{"formula": "adsorbate-free TiN(100) paired with non-crystalline SiO2 bearing 4.1 OH per square nanometre", "case": "initial uptake of tetraisopropoxohafnium with no inhibitor, gas-phase precursor at a pressure of 10 Pa", "xc": "transition-state theory on r2SCAN+rVV10 (no better than guessing on published processes)", "remark": "this method missed its lab check on sticking probabilities; first steps on ideal surfaces, not a film's selectivity; one patch of a glass that a learned potential made; the slab has a lower form; this approach missed its lab check on selectivity; uptake on TiN(100) may be too high", "log₁₀(r(TiN(100))/r(SiO2)), T = 150 °C": 0.0, "log₁₀(r(TiN(100))/r(SiO2)), T = 250 °C": 0.0, "log₁₀(r(TiN(100))/r(SiO2)), T = 350 °C": 0.0}